At the optB88-vdW level, HfSeTe in P3m1, trigonal (+3% uniaxial strain along [11-20]) shows a mean density of states in a window of roughly ±0.2 eV centred on E$_{F}$ of 0.176 states/eV per atom.

At the PBE level, Mo$_{2}$Ti in Fmmm, orthorhombic (-1% uniaxial strain along [010]) shows a longest center-to-vertex distance in the Ti coordination polyhedron of 2.759 Å and a strain averaged over the two transverse directions of 0.321 %.

According to PBEsol, ordered Sc$_{0.5}$In$_{0.25}$Ga$_{0.25}$N in P3m1, trigonal (on the lattice of Sc2InAlN4) has an electron effective mass m* of 0.21 m_0.

At the PBEsol level, orthorhombic chromium orthovanadate in Cmcm, orthorhombic (+0.8% biaxial strain in the (010) plane) (remark: not the ground state) shows a net spin moment of 0.50 μ_B/atom.

According to revPBE, zinc-blende gallium(III) arsenide (-4.5% uniaxial strain along [111]) has a lowest zone-center optical phonon frequency (negative if imaginary) of 254.9 cm-1.

At the B3LYP level, ordered Hf$_{0.5}$Zr$_{0.25}$Ti$_{0.25}$O$_{2}$ in Pm, monoclinic (+1.6% uniaxial strain along [010]) shows a computed E$_{g}$^dir of 4.901 eV.

According to PBEsol, In$_{2}$PtLi in Fm$\bar{3}$m, cubic has a density ρ of 10.41 g/cm³, a mean nearest-neighbour distance of 2.817 Å, a unit cell dimension a of 6.506 Å and an average distance from the Pt site to its 8 nearest neighbors of 2.817 Å.

According to HSE06, NbTaScLaO$_{8}$ in P2, monoclinic (on the lattice of LaLuTaNbO8) has a computed band-gap energy of 4.96 eV.

At the PW91 level, ZrN2 in Fm-3m (at 6 GPa) shows a mean density of states in a window of roughly ±0.2 eV centred on E$_{F}$ of 0.913 states/eV per atom and a mean Fermi velocity ⟨v$_{F}$⟩ of 4.640 10⁵ m/s.

According to LAK, CoNiSi$_{4}$ in R$\bar{3}$m, rhombohedral (at 16 GPa) has a mean density of states in a window of roughly ±0.4 eV centred on E$_{F}$ of 0.157 states/eV per atom.

At the r2SCAN level, Fe5Co2Pt2Ni in P4/mmm (-2% uniaxial strain along [110]) shows a net spin moment of 1.95 μ_B/atom.

According to PBEsol, NbTiSr$_{2}$O$_{6}$ in P4/mmm, tetragonal (+1.2% uniaxial strain along [001]) has a strain averaged over the two transverse directions of -0.235 %.